Calculations on La at the Si position (La_Si) in titanium silicon carbide [P63/mmc] with PBEsol on r²SCAN geometries (remark: not checked against measurements) yield a La impurity formation energy, referenced to bulk La and bulk Si of 2.87 eV.
Calculations on Fe at the B position (Fe_B) in zirconium diboride [P6/mmm] with optB86b-vdW on r²SCAN geometries (remark: not checked against measurements; may not be converged with the cell's size) yield a Fe impurity formation energy, referenced to bulk Fe and bulk B of 3.95 eV.
Calculations on an extra Ca atom in silicon-rich hydrogenated amorphous silicon nitride (SiN:H) with 13% H (charge 0, mean over cells' lowest sites) with r2SCAN (remark: not checked against measurements; the glass is a bond-switching model) yield an E_sol vs. bulk Ca of -1.12 eV and an incorporation energy relative to an isolated Ca atom of -3.22 eV.
With r2SCAN, we obtain for Ir at the Nb position (Ir_Nb) in niobium diboride [P6/mmm] (remark: not checked against measurements; the ideal crystal is unstable in this method) an Ir impurity formation energy, referenced to bulk Ir and bulk Nb of 3.51 eV.
With r2SCAN, we obtain for interstitial P in TiN [Fm-3m] (most stable site, P takes a site of N and pushes that atom out, P next to 6 Ti and 2 N, host N displaced off the lattice sites, P taken from PH3 with release of H2) (remark: not checked against measurements; the small cell strains the interstitial, raising its energy) a solution energy without ZPE correction of 8.41 eV and a solution energy E_sol including zero-point energy of 8.26 eV.
With r²SCAN+rVV10 on r²SCAN geometries, we obtain for an extra Ge atom in amorphous SiOₓ with x = 1.5 (charge +1, Fermi level at mid-gap, mean over cells' lowest sites) (remark: not checked against measurements; the glass is a bond-switching model; charge or spin leaves the guest in some cells) an E_sol vs. bulk Ge of 3.07 eV and an incorporation energy relative to an isolated Ge atom of -0.99 eV.
Calculations on an extra Sn atom in amorphous SiOCN with 11% H (charge +2, Fermi level at mid-gap, mean over cells' lowest sites) with PBEsol on r²SCAN geometries (remark: not checked against measurements; the glass is a bond-switching model) yield an E_sol vs. bulk Sn of 3.07 eV and an incorporation energy relative to an isolated Sn atom of -0.50 eV.
With PBE0-D3(BJ) on r²SCAN+rVV10 geometries, we obtain for one triplet O2 molecule in a-La2Si2O7 (lowest-energy solute site in one amorphous cell, centred 2.32 Å from the nearest atom of the solute-free host, minimum solute–host separation r(O–O) = 2.76 Å) (remark: not checked against measurements; a learned potential made the glass; bonds of the glass change; the search can miss sites where the gas takes an electron or reacts) an insertion energy (from the gas phase, negative when bound) of 0.42 eV.
With optB86b-vdW on r²SCAN geometries, we obtain for Fe at the Ti position (Fe_Ti) in titanium carbide [Fm-3m] (remark: not checked against measurements) a Fe impurity formation energy, referenced to bulk Fe and bulk Ti of 3.54 eV.
With HSE06 on r²SCAN geometries, we obtain for one additional Mo atom in a low-density amorphous SiO2 network (charge q = +1, EF − E_VBM = Eg/2, mean of the per-cell minimum-energy sites) (remark: not checked against measurements; the glass is a bond-switching model) an incorporation energy relative to an isolated Mo atom of -1.48 eV.
Calculations on Ag at the Ti position (Ag_Ti) in RuTi [Pm-3m] (rich limits from the elemental reference phases or the onset of spontaneous vacancy formation, neglecting secondary compound phases) with optB86b-vdW on r²SCAN geometries (remark: not checked against measurements; may not be converged with the cell's size) yield a heat of solution of bulk silver at the Ru-rich limit of 0.90 eV and a heat of solution of bulk silver at the Ti-rich limit of 2.42 eV.
With r2SCAN, we obtain for an extra Zn atom in amorphous Si2N2O (charge +2, Fermi level at mid-gap, mean over cells' lowest sites) (remark: not checked against measurements; a learned potential made the glass; the guest binds to a flaw of the glass in some cells) an E_sol vs. bulk Zn of 2.37 eV and an incorporation energy relative to an isolated Zn atom of 0.90 eV.
With r2SCAN, we obtain for an Sn atom dissolved interstitially in amorphous Ti47N33O20 (initially placed in the largest voids and relaxed, averaged over sites) (remark: not checked against measurements; a learned potential made the glass) an E_sol vs. bulk Sn of 1.97 eV.
Calculations on Ni at the Ta position (Ni_Ta) in Ta2AlC [P63/mmc] with RPBE on r²SCAN geometries (remark: not checked against measurements) yield a Ni impurity formation energy, referenced to bulk Ni and bulk Ta of 2.04 eV.
Calculations on the Ta interstitial (Ta_i) in niobium carbide [Fm-3m] with PBEsol on r²SCAN geometries (remark: not checked against measurements; the ideal crystal is unstable in this method; it pushes an atom of Nb off its site) yield an E_sol(Ta) vs. bulk Ta of 10.23 eV.
With RPBE on r²SCAN geometries, we obtain for K at the Si position (K_Si) in titanium disilicide [Cmcm] (lowest-energy inequivalent site) (remark: not checked against measurements) a K impurity formation energy, referenced to bulk K and bulk Si of 5.46 eV.
Calculations on Os on B's site in HfB2 [P6/mmm] with RPBE on r²SCAN geometries (remark: not checked against measurements; may not be converged with the cell's size) yield an Os impurity formation energy, referenced to bulk Os and bulk B of 6.58 eV.
Calculations on the He interstitial (He_i) in dititanium nitride [P42/mnm] (most stable site without zero-point energy, He next to 4 Ti and 1 N, He taken from He gas) with r2SCAN (remark: not checked against measurements) yield a solution energy without ZPE correction of 3.13 eV.
With r²SCAN+rVV10 on rescaled r²SCAN geometries, we obtain for interstitial P in RhAl [Pm-3m] (most stable site, P next to 2 Al and 4 Rh, P taken from PH3 with release of H2) (remark: not checked against measurements; the small cell strains the interstitial, raising its energy) a solution energy without ZPE correction of 5.82 eV and a solution energy E_sol with r²SCAN ZPE of 5.66 eV.
With HSE06 on r²SCAN geometries, we obtain for an Tl atom dissolved interstitially in amorphous Al2O3 (charge q = +3, EF − E_VBM = Eg/2, mean of the per-cell minimum-energy sites) (remark: not checked against measurements; a learned potential made the glass) an incorporation energy relative to an isolated Tl atom of 2.39 eV.
Calculations on Mg at the Ta position (Mg_Ta) in tantalum hemicarbide [P-3m1] (rich limits from the elemental reference phases or the onset of spontaneous vacancy formation, neglecting secondary compound phases) with RPBE on r²SCAN geometries (remark: not checked against measurements) yield a heat of solution of bulk magnesium at the Ta-rich limit of 2.33 eV and a heat of solution of bulk magnesium at the C-rich limit of 1.34 eV.
Calculations on Ca at the Ir position (Ca_Ir) in iridium monosilicide [Pnma] (rich limits from the elemental reference phases or the onset of spontaneous vacancy formation, neglecting secondary compound phases) with optB86b-vdW on r²SCAN geometries (remark: not checked against measurements) yield a heat of solution of bulk calcium at the Ir-rich limit of 1.48 eV and a heat of solution of bulk calcium at the Si-rich limit of 0.19 eV.
With RPBE on rescaled r²SCAN geometries, we obtain for fluorine trapped by the ruthenium vacancy in ruthenium dioxide [P42/mnm] (F at Ru vacancy, 2 Ru and 2 O neighbours, host O displaced off lattice sites, vacancy formation included, F from HF releasing H2, elemental Ru reference) (remark: not checked against measurements; run without spin, though r2SCAN would give the crystal moments) a solution energy without ZPE correction of 5.32 eV and a solution energy E_sol with r²SCAN ZPE of 5.28 eV.
Calculations on one He atom in a-LaAlO3 (lowest-energy interstitial site of one cell, centre 2.38 Å from the nearest pristine host atom, shortest contact with the host He···O 2.55 Å) with r²SCAN on r²SCAN+rVV10 geometries (remark: not checked against measurements; a learned potential made the glass) yield an insertion energy (from the gas phase, negative when bound) of 0.23 eV.